Calculated properties

r2SCAN+rVV10 gives HoTlSe2 in R-3m an elastic constant (C11) of 85.7 GPa, an elastic constant (C12) of 23.5 GPa, an elastic constant (C13) of 31.2 GPa, an elastic constant (C33) of 81.7 GPa, an elastic constant (C44) of 31.1 GPa and an elastic constant (C14) of 12.6 GPa.
r2SCAN meta-GGA gives AlAu6CuSr2 in C2/m an elastic constant (C46) of -8.7 GPa.
r2SCAN meta-GGA gives Cu5Pt5Sr2 in Pmmm an elastic constant (C11) of 249 GPa, an elastic constant (C12) of 97.3 GPa, an elastic constant (C13) of 89.4 GPa, an elastic constant (C22) of 234 GPa, an elastic constant (C23) of 91.4 GPa and an elastic constant (C33) of 212 GPa.
r2SCAN meta-GGA gives Y6C2PSe3 in C2/m an elastic constant (C46) of -5.8 GPa.
r2SCAN+U gives triuranium octaoxide (U3O8) in Cmmm an elastic constant (C11) of 281 GPa, an elastic constant (C12) of 149 GPa, an elastic constant (C13) of 31.7 GPa, an elastic constant (C22) of 401 GPa, an elastic constant (C23) of 40.9 GPa and an elastic constant (C33) of 537 GPa.
r2SCAN meta-GGA gives Al3NiHf2 in R-3m an elastic constant (C11) of 272 GPa, an elastic constant (C12) of 70.5 GPa, an elastic constant (C13) of 73.6 GPa, an elastic constant (C33) of 285 GPa, an elastic constant (C44) of 109 GPa and an elastic constant (C14) of -2.5 GPa.
r2SCAN+rVV10 gives C2H4O in P2_1/c an elastic constant (C44) of 8.2 GPa, an elastic constant (C55) of 7.1 GPa, an elastic constant (C66) of 4.3 GPa, an elastic constant (C15) of 0.1 GPa, an elastic constant (C25) of -0.7 GPa and an elastic constant (C35) of 2.5 GPa.
r2SCAN meta-GGA gives Ni4Fe in I4/m an elastic constant (C16) of -36.9 GPa.
r2SCAN meta-GGA predicts that CaZn2IrO6 in C2/c has an elastic constant (C11) of 171 GPa, an elastic constant (C12) of 95.7 GPa, an elastic constant (C13) of 101 GPa, an elastic constant (C22) of 220 GPa, an elastic constant (C23) of 106 GPa and an elastic constant (C33) of 267 GPa.
r2SCAN+rVV10 predicts that C10H18O4Pb in P-1 has an elastic constant (C45) of -0.7 GPa, an elastic constant (C46) of 1.1 GPa and an elastic constant (C56) of -0.3 GPa.
r2SCAN meta-GGA predicts that SnScY2C in P4/mmm has an elastic constant (C11) of 199 GPa, an elastic constant (C12) of 31.2 GPa, an elastic constant (C13) of 42.3 GPa, an elastic constant (C33) of 203 GPa, an elastic constant (C44) of 73.3 GPa and an elastic constant (C66) of 56.5 GPa.
r2SCAN meta-GGA gives GaScY2O in P4/mmm an elastic constant (C11) of 181 GPa, an elastic constant (C12) of 30.4 GPa, an elastic constant (C13) of 63.3 GPa, an elastic constant (C33) of 190 GPa, an elastic constant (C44) of 58.8 GPa and an elastic constant (C66) of 38.9 GPa.